Computed values

Within HISS, a (100) surface slab of Fe-Ni compound Fe4Ni5 (film thickness ~11 Å, {110}-oriented with respect to the parent cubic axes) is found to have a largest on-site spin moment of 3.431 μB. Within PET-OMAD-S+D3(BJ) (machine-learned potential), ScSbSe3 (space group P21/m) is found to have a wavenumber of the lowest-lying optical phonon at the Brillouin zone centre (negative if imaginary) of 49.70 cm-1. Within DFT-HSE06, Ir2Co (space group C2/m) is found to have a magnetic moment per atom of 0.94 Bohr magnetons per atom. Within DFT-HSE06, hexagonal gadolinium platinum phosphide GdPtP(11-20) surface (space group P-6m2, #187) (8.2 Å thick) is found to have a magnetic moment per atom of 2.36 Bohr magnetons per atom. The (110) surface of MgSc2Fe (space group P4/mmm) (6.6 Å film) was studied in DFT-HSE06, where its work function φ equals 3.49 eV. Within DFT-r2SCAN, Cd at the Sb position (CdSb) (site 3 of 3) in a sheet of ScSb3Se4Te2 (1 out of 6) (remark: doubtful) is found to have a net spin magnetisation per cell of 0.056 μB and a largest on-site spin moment of 0.006 μB. Within DFT-PBEsol, Ba at the Sc position (BaSc) (8-fold site) in hexagonal scandium silicide Sc5Si3 (space group P63/mcm, #193) (1 out of 20) is found to have a substitutional energy of 3.27 eV. Within DFT-r2SCAN, Ir at the Co position (IrCo) (next to 8 Fe and 4 Pt) in orthorhombic Fe-Co-Pt-Ni compound Fe6Co3Pt4Ni3 (space group Cmmm, #65) (1 out of 6) is found to have a substitutional energy of 0.03 eV. monoclinic hafnium vanadium oxide HfVO4(001) surface (space group P21/c, #14) (9.7 Å thick) was studied in DFT-HSE06, where its VBM depth below vacuum equals 6.89 eV. Within DFT-r2SCAN, a neutral B monovacancy (VB) (next to 4 P) in monoclinic AlB3P3As (space group Pm, #6) (32-atom host supercell, chemical potentials taken from the elemental phases) is found to have a defect formation energy of 2.64 eV. Within HLE16, Ge at the O position (GeO) (4-fold site) in GdFeO3-type YTiO3 (1 out of 24) is found to have a net spin magnetisation per cell of 6.002 μB and a largest on-site spin moment of 0.951 μB. A two-dimensional (2D) nanosheet of rhombohedral SiBiTe3 (space group R-3, #148) (layer count 1) was studied in HSE06+D3, where its electron effective mass equals 0.14 m_0. Within DFT-HSE06, tetragonal V-Ga-Al compound V5GaAl2(100) surface (space group I4/mmm, #139) (9.1 Å thick) is found to have a work function φ of 4.54 eV. Within MACE-MPA-0 (machine-learned potential), cubic ordered FeIrMnAl0.75Ga0.25 (space group P-43m, #215) is found to have an atomic volume of 13.5 Å^3/atom. Within DFT-r2SCAN, tetragonal Mg-Ta-Pd compound MgTa2Pd9 (space group P4/mmm, #123) is found to have a density of states within about 0.4 eV of the Fermi energy of 0.465 states/eV per atom. Within SCAN, Ge2Se3 (space group R-3m) is found to have a density of states within about 0.4 eV of the Fermi energy of 0.425 states/eV per atom. Within DFT-r2SCAN, monoclinic Ca-Mg-Zn compound CaMg2Zn9 (space group C2/m, #12) is found to have an atomic volume of 16.5 Å^3/atom. Within DFT-r2SCAN, Al substituting for Cu in Bi2CuO4 (space group I4/mmm) (1 in 5) is found to have a density of states within about 0.4 eV of the Fermi energy of 0.089 states/eV per atom. rhombohedral Sr-Mg-Ag-Sn compound SrMg2Ag2Sn2(10-10) surface (space group R-3m, #166) (5.4 Å thick) was studied in DFT (LDA) (remark: doubtful: it includes the strain energy of another functional's geometry), where its γ_surf equals 0.98 J/m^2. monoclinic tin selenide Sn3Se4(001) surface (space group C2/m, #12) (12.4 Å thick) was studied in TM (remark: doubtful: it includes the strain energy of another functional's geometry), where its γ_surf equals 0.41 J/m^2. Within DFT-HSE06, Zr at the Hf position (ZrHf) (4-fold site) in trigonal hafnium palladium arsenide Hf6PdAs2 (space group P31m, #157) (1 out of 18) is found to have a density of states within about 0.4 eV of the Fermi energy of 0.443 states/eV per atom. tetragonal Sr-Ag compound Sr4Ag(001) surface (space group I4/m, #87) (6.0 Å thick) was studied in rev-vdW-DF2 (remark: doubtful), where its density of states within about 0.2 eV of the Fermi energy equals 1.204 states/eV per atom. Within DFT-PBEsol, tetragonal Ca4BiTe2Br (space group I4/mmm, #139) is found to have a calculated Eg of 0.94 eV. Within r2SCAN+D3(BJ), the (010) surface of AgCu5 (space group Amm2) (7.9 Å film) is found to have a work function φ of 4.35 eV. P substituting for S (next to 1 Pt and 2 Sn) in Sn2PtS6 (space group C2/m) (1 in 18) was studied in rev-vdW-DF2, where its calculated largest gap near EF equals 0.498 eV and its calculated energy gap between occupied and unoccupied states equals 0.000 eV. Within DFT-r2SCAN, Fe2Zr2CSi2 (space group C2/m) (remark: doubtful: it includes the strain energy of another functional's geometry) is found to have a formation energy from the elements of -0.64 eV per atom. Within r2SCAN+SOC, Zr6N6TeS2 (space group P-31m) is found to have a formation energy from the elements of -1.83 eV per atom. tetragonal mercury zinc telluride Hg2ZnTe3(100) surface (space group I-4m2, #119) (4.5 Å thick) was studied in DFT-HSE06, where its avg. NN distance rNN equals 2.675 Å, its slab thickness between the outermost nuclei equals 2.829 Å and its minimum interatomic distance equals 2.582 Å. FeAl6 (space group Cmcm) was studied in AM05, where its density of states within about 0.4 eV of the Fermi energy equals 0.337 states/eV per atom. The (100) surface of Y2Cu2O5 (space group C2/m) (17.2 Å film) was studied in DFT-HSE06 (remark: doubtful: it includes the strain energy of another functional's geometry), where its γ_surf equals 0.70 J/m^2. A neutral Ge monovacancy (VGe) in cubic titanium germanide Ti3Ge (space group Pm-3n, #223) (32-atom cell, Ge-rich growth conditions) was studied in DFT-HSE06 (remark: doubtful: it includes the strain energy of another functional's geometry), where its defect formation energy equals 4.52 eV. Sr substituting for Ir in Mo3Ir (space group Pm-3n) (1 in 8) was studied in DFT-PBEsol, where its density of states within about 0.4 eV of the Fermi energy equals 1.064 states/eV per atom.